At the optPBE-vdW level, Ni4PdIr3 in Pmm2 shows a density of states within about 0.2 eV of the Fermi energy of 1.484 states/eV per atom.
According to DFT (PBEsol), Hf4C2AsSe in P-6m2 has a density of states within about 0.2 eV of the Fermi energy of 0.309 states/eV per atom.
According to DFT (r2SCAN), HgAgCa2As2 in P-6m2 has a density of states within about 0.2 eV of the Fermi energy of 0.230 states/eV per atom.
At the DFT (r2SCAN) level, Ni5Ta in P4/mmm shows a density of states within about 0.2 eV of the Fermi energy of 0.613 states/eV per atom, a degree of spin polarisation around E_F of -45.10 % and a largest on-site spin moment of 0.710 Bohr magnetons.
According to DFT (LDA), PtPdYb2Sb2 in P-4m2 (remark: doubtful: the average over energy may be far from the value at the Fermi level itself, and can even change the other way) has a density of states within about 0.2 eV of the Fermi energy of 4.832 states/eV per atom.
According to DFT (r2SCAN), InScCS in P2/m has a density of states within about 0.2 eV of the Fermi energy of 0.115 states/eV per atom.
According to DFT (PBEsol), PdIr3Ce2Si4 in P-4m2 (at 5 GPa) (remark: doubtful: the average over energy may be far from the value at the Fermi level itself, and can even change the other way) has a density of states within about 0.2 eV of the Fermi energy of 0.986 states/eV per atom.
At the HSE06+D3(BJ) level, AuHSe in P-1 shows a density of states within about 0.2 eV of the Fermi energy of 0.352 states/eV per atom.
According to DFT (LDA), ZnAgPtPd in I4/mmm has a density of states within about 0.2 eV of the Fermi energy of 0.338 states/eV per atom.
At the rev-vdW-DF2 level, Ru2Cr in C2/m (+2.4% biaxial strain in the (001) plane) shows a density of states within about 0.2 eV of the Fermi energy of 1.093 states/eV per atom.
According to DFT (r2SCAN), CoPd2 in Immm (+2.25% biaxial strain in the (001) plane, other dimensions held) has a density of states within about 0.2 eV of the Fermi energy of 0.608 states/eV per atom, an average electron speed at the Fermi level of 4.948 10⁵ m/s, a degree of spin polarisation around E_F of -58.25 %, a largest on-site spin moment of 2.284 Bohr magnetons, an energy relative to the unstrained structure of 16.23 meV atom⁻¹ and an avg. in-plane stress (+ = tension) of 7.912 GPa.
According to DFT (r2SCAN), NiPtIr2Si4 in Amm2 (on the lattice of Co2PtNiSi4) has a density of states within about 0.2 eV of the Fermi energy of 0.295 states/eV per atom.
According to rev-vdW-DF2, 1T-NbS2 (+1% uniaxial strain along [11-20]) has a density of states within about 0.2 eV of the Fermi energy of 0.590 states/eV per atom, an average electron speed at the Fermi level of 4.507 10⁵ m/s, an energy relative to the unstrained structure of 0.805 meV atom⁻¹ and a σ (uniaxial, tension positive) of 1.437 GPa.
According to rSCAN, Ga2Hf6C in P4/mmm has a density of states within about 0.2 eV of the Fermi energy of 0.737 states/eV per atom.
According to DFT (r2SCAN), GaZn3Sr in I4mm (+0.75% biaxial strain in the (110) plane) has a density of states within about 0.2 eV of the Fermi energy of 0.423 states/eV per atom, an energy relative to the unstrained structure of 0.533 meV atom⁻¹ and an avg. in-plane stress (+ = tension) of 0.731 GPa.
According to DFT (r2SCAN), NbTi5 in Amm2 (-3% uniaxial strain along [001]) has a density of states within about 0.2 eV of the Fermi energy of 1.269 states/eV per atom, an energy relative to the unstrained structure of 5.147 meV atom⁻¹ and a σ (uniaxial, tension positive) of -2.454 GPa.